[LAK on r2SCAN geometries] amorphous phase of In-Ga-Zn-O with 4:2:3 cation stoichiometry, In atom (neighbours O at 2.07, 2.12 and 2.20 Å; H at 1.91 Å; nearest metal Zn at 2.66 Å; 1.9 Å from the defect) with the most spin in its sphere at an O vacancy holding one H (charge 0; as H on metal; the missing O was bonded to 2 In and 1 Zn; nearest metals Zn at 1.9 Å, In at 1.9 Å, In at 2.9 Å, In at 2.9 Å and Ga at 3.2 Å) (remark: not checked against measurements; a learned potential made the glass; the isotropic part lacks core polarization; this form is never the stable one in HSE06): isotropic part of the ¹¹⁵In hyperfine tensor = 2841 MHz, principal ¹¹⁵In hyperfine coupling constant of least magnitude = 2733 MHz, principal ¹¹⁵In hyperfine coupling constant of intermediate magnitude = 2747 MHz, A_max(¹¹⁵In) (hyperfine principal value of largest magnitude) = 3043 MHz
[HSE06] free-standing h-BN monolayer with an Cs adatom (remark: the electrons may not be bound; lacks dispersion, which matters here; not checked against measurements): E^f[D^0] with bcc Cs as the Cs reservoir = 0.66 eV
[HSE06] monoclinic HfO2 [P21/c], Sn on Hf's site next to W on Hf's site, charge +1, spin 1/2, about C1 symmetry, nucleus: O with 1 W at 1.97 Å and 2 Hf at 2.10 to 2.17 Å, 1.97 Å from the atom with the most spin: principal component of A(¹⁷O) with the smallest absolute value = 5.20 MHz, principal component of A(¹⁷O) with the second-largest magnitude = 6.73 MHz, largest-magnitude principal value of the ¹⁷O hyperfine tensor = -11.2 MHz, core contribution to the ¹⁷O Fermi contact term = 2.42 MHz
[HSE06] O vacancy near the interface of amorphous Al2O3 on cubic bixbyite In2O3(001), 7.2 Å from interface 2 on the bixbyite In2O3 side, site coordinated by 4 In (remark: one site in one model; one charge is only metastable; this method missed its lab check): trap energy ET − EV for the +1/0 transition, with respect to the a-Al2O3 valence band = 2.40 eV, conduction band minimum of amorphous Al2O3 minus the (+1/0) charge transition level = 3.04 eV
[r²SCAN] O diffusion along the coincidence interface of Ir(111) with N-terminated WC-type TaN(0001), matched at 16:13 surface cells, rotated by 13.9°, TaN strained by 2.7% and 2.7% (remark: this method missed its lab check; an idealized interface; metastable, as the host can rebuild around the defect; some host atoms leave their sites in the lowest form): segregation energy from the Ir lattice interior, most stable bulk site as reference (negative = stable segregation) = -2.27 eV
[HSE06] silicon carbodiimide nitride [#41], point defect Ta(i) (remark: a lower state may be missing; spin-orbit coupling matters here, and is left out; less sure for a partly filled d or f shell; the carriers may be the host's own; a charge may not be stable; the host's gap may be too narrow; this method missed its lab check): (-/3-) level relative to the valence band maximum = 5.30 eV, (-/3-) level's depth below the conduction band minimum = 0.49 eV
[r²SCAN] chlorinated rutile TiO2(110), with 2.6 terminal Cl and 2.6 bridging Cl per nm², recoil ejection of Cl from the surface, outermost Cl atom with 1 Cl-Ti bond to the surface, recoil along the outward surface normal, 1.15 nm² cell, 0 K (remark: not checked against measurements): single-point removal energy of neutral Cl with no geometry optimization = 4.14 eV
[LAK on r2SCAN geometries] amorphous phase of In-Ga-Zn-O with 1:2:1 cation stoichiometry, Ga atom (bonded to 5 O; 2.96 Å from the defect) at an O vacancy holding two H (charge 0; as two H on metals; the missing O was bonded to 2 In, 1 Ga and 1 Zn; nearest metals Zn at 2.1 Å, In at 2.2 Å, Ga at 2.3 Å, In at 2.4 Å and In at 3.3 Å) (remark: such values missed their lab check; a learned potential made the glass; the sign means little, as η is near 1): ⁷¹Ga quadrupole coupling C_Q (eQV_zz/h) = 14.4 MHz
[LDA] tetragonal (P42/nmc) HfO2 with Be on 3.12% of the cation sites and compensating vacancies on 1.56% of the O sites, clamped to the polar phase's (001) plane at -2% biaxial strain, in its own lowest orientation, one quasi-random Hf31BeO63 cell (remark: the same calculation in r2SCAN+rVV10 missed its lab check; the tetragonal cell is distorted, and is tetragonal only on average): relative energy with respect to the ferroelectric Pca2_1 film = 7.0 meV per formula unit
[r2SCAN+rVV10 on r2SCAN geometries] clean TiN(100) surface, one impact of a neutral 50 eV Ar atom, impacting along the normal, in-plane distances 1.08 Å from the uppermost N and 1.12 Å from Ti 0.2 Å below the top, at 0 K (remark: not checked against measurements; one trajectory, not a mean): reaction energy for initial slab + free projectile → relaxed slab + outgoing species at rest = 4.82 eV
[PBEsol] nickel monoaluminide [#221], randomly placed Pt atoms on Ni sites, c = 6.1/100 per lattice site, or 12% relative to Ni sites only: electronic density of states at the Fermi energy, N(EF) = 0.38 states/(eV atom)
[r2SCAN+rVV10] a shorted capacitor of polar (Pca21) Hf0.5Zr0.5O2 (001) between Mo(110) electrodes, 8 cation planes thick, ordered alloy, bcc Mo strained to fit the film, abrupt single-domain model, polarization counted from cubic fluorite, with W in place of the metal of the electrode's first plane at its top interface, polarized away from the top interface, at the interface that the polarization points away from (remark: not checked against measurements): area-normalised count of contacts from film hafnium to electrode tungsten = 15.1 per nm², closest Hf(film)···W(electrode) contact = 2.94 Å, average Hf(film)–W(electrode) contact distance = 3.51 Å
[DD-r2SCAN] monoclinic ZrO2 [P21/c], C on O's site, on the O site with 4 Zr neighbours at a mean 2.21 Å, net spin 1 μB at charge +1 and 0 μB at charge 0, in a metastable form at charge +1 (remark: one charge is never the lowest (negative U); the host also self-traps holes; such values missed their lab check): vertical emission energy for radiative capture of a hole by the defect in charge state 0 = 2.09 eV, vertical excitation energy from the VBM to the defect level, initial charge state +1 = 4.49 eV
[r2SCAN+rVV10] initially bare α-Al2O3(1-102) slab carrying 12.3 adsorbed HF per nm², cell area 1.22 nm² (remark: a rebuilt layer, which a real surface needn't reach; from a provisional projection): ⟨ICOHP⟩ of intact Al–O back bonds, before modification, surface Al sites taking up 1 added F = -4.74 eV, mean ICOHP of remaining aluminum–oxygen back bonds after the modification at surface Al attached to 1 added F = -5.02 eV
[HSE06 on r2SCAN geometries] amorphous gallium-zinc oxide (1:5 Ga:Zn), Zn atom (with a share of the trapped electrons; neighbours O at 1.94, 2.10 and 2.13 Å; nearest metal Zn at 2.38 Å; 1.65 Å from the defect) at an O vacancy (charge 0; the missing O was bonded to 4 Zn; nearest metals Zn at 1.6 Å, Zn at 1.7 Å, Zn at 1.9 Å, Zn at 2.4 Å and Zn at 3.1 Å) (remark: such values missed their lab check; a learned potential made the glass): QCC C_Q for Zn-67 = -25.7 MHz, EFG tensor asymmetry = 0.70
[LAK on r2SCAN geometries] I-doped ZnO (P63mc, 1.39% of O sites substituted, 5.9×10²⁰ cm⁻³), periodic neutral impurities, r2SCAN lattice of the undoped host, spin-orbit coupling neglected (remark: not checked against measurements): EF − EC (rigid-band approximation, undoped host at the same electron concentration) = 0.835 eV, DOS at the Fermi level in the rigid-band approximation (undoped host, same electron density) = 1.4e+21 per eV per cm³
[HSE06 on r2SCAN geometries] InGaZnO4 (R3m) with V on 11.1% of the In sites (1.4×10²¹ cm⁻³), crystal with Ga and Zn in separate layers, periodic array of neutral dopants, at the undoped r2SCAN lattice, site symmetry m, no spin-orbit coupling (remark: not checked against measurements; another form is close in energy, and other methods may prefer it; the relaxation didn't fully converge): total magnetization per dopant atom = 2 μ_B, on-site magnetic moment of vanadium = 1.89 μ_B, local magnetic moment on the neighbors of V = -0.06 μ_B
[HSE06] cubic yttrium oxide [#206], point defect Zn(Y), 6-fold O-coordinated Y site, mean distance 2.28 Å, total magnetic moment 0 μB for q = -1 and 1 μB for q = -2 (remark: it has rearranged away from the named sites; one charge is never the lowest (negative U); one vibration describes it poorly; such values missed their lab check): mean number of phonons emitted (Huang–Rhys factor) on relaxing in charge state -1 from the charge -2 geometry = 89, effective phonon energy ħΩ in charge state -1, along the -1/-2 configuration coordinate = 17 meV, effective phonon energy ħΩ in charge state -2, along the -1/-2 configuration coordinate = 22 meV
[TASK on r2SCAN geometries] F-43m GaP host with silicon incorporated at 3.12% of the phosphorus lattice positions (7.7×10²⁰ cm⁻³), periodic neutral impurities, r2SCAN lattice of the undoped host, spin-orbit coupling neglected (remark: the same calculation in HSE06 missed its lab check): calculated doping-induced band gap change between the host-like band edges = -0.138 eV
[harmonic transition-state theory on r2SCAN+rVV10//rev-vdW-DF2] reaction of adsorbed Ni(tmeda)Cl2 with adsorbed Al(CH3)2 to give adsorbed Ni(tmeda)Cl and adsorbed Al(CH3)2Cl on Al-terminated Ni2Al3(10-11), tmeda: tetramethylethylenediamine (remark: the same calculation in rev-vdW-DF2 missed its lab check on barriers; a lower path, on which other bonds change too, may exist; a much lower path may exist): log10 of the forward rate constant in s⁻¹ at 200 °C, per site at unit coverages = -2.6, log10 of the forward rate constant in s⁻¹ at 300 °C, per site at unit coverages = 0.1, log10 of the forward rate constant in s⁻¹ at 400 °C, per site at unit coverages = 2.1, common logarithm of the rate constant of the back reaction in s⁻¹ per site, at 300 °C and unit coverages = -3.7
[PBEsol] isolated Sb adatom on Re(0001) (remark: the same calculation in r2SCAN+rVV10 missed its lab check on barriers): surface migration energy by the hopping mechanism, easiest direction = 0.120 eV
[transition-state theory with Eckart tunneling on ωB97M-V//ωB97X-D3(BJ)] the gas-phase reaction RuCp2 + SiCl(OSiH3)3 → RuCpCl + Si(OSiH3)3(cyclo[CHCHCHCHCH]), second reactant: a molecular model of a chloride; surface modeled: silica (remark: not checked against measurements): log10 of the reaction efficiency k/k_coll at 100 °C in the high-pressure limit = -38.2, log10 of the reaction efficiency k/k_coll at 200 °C in the high-pressure limit = -31.5, log10 of the reaction efficiency k/k_coll at 300 °C in the high-pressure limit = -27.1, log10 of the reaction efficiency k/k_coll at 400 °C in the high-pressure limit = -24.0
[HSE06] zinc-blende ZnS, N(S)–Va(S) complex, in the lowest-energy configuration along its migration path (remark: not checked against measurements): lowest principal value of the elastic dipole tensor for q = +1, EF = E_VBM (positive = expansive) = -1.6 eV, intermediate principal double-force moment of the defect (elastic dipole, positive = expansive), charge +1, Fermi level at the top of the valence band = -1.6 eV, maximum eigenvalue of the elastic dipole tensor Pij for q = +1 and EF = E_VBM (positive = expansive) = 0.8 eV
[HSE06-D3(BJ)] β-Si3N4(10-10) with 4.5 NH2 and 4.5 NH per nm², band of the N-H stretch of hydrogen-bonded NH bonded to two Si (one mode per cell) at the reacting site after the step N-H* + SiMe3(NMe2) → N-SiMe3* + HNMe2, 1.3 nm² cell (remark: not checked against measurements; the product may have lower forms): IR band intensity per simulation cell (electric field along the surface normal) = 0.4 km/mol